Within DFT (r2SCAN), PdTi4S8 [F-43m] is found to have a 4d-projected electron count per Pd site in the occupied bands of 9.0, a band center ε_4d − E_F of occupied Pd states of -2.53 eV, a 3d-projected electron count per Ti site in the occupied bands of 2.6, a band center ε_3d − E_F of occupied Ti states of -3.35 eV, a 3p-projected electron count per S site in the occupied bands of 4.6 and a band center ε_3p − E_F of occupied S states of -3.57 eV.

Within DFT (r2SCAN), AuGe2LaMg [I-4m2, no. 119] is found to have a d_NN(Ge–Ge) of 2.49 Å, a nearest-neighbour bond length d(Au–Ge) of 2.68 Å, a nearest-neighbour bond length d(Mg–Ge) of 2.68 Å and a nearest-neighbour bond length d(La–Ge) of 3.30 Å.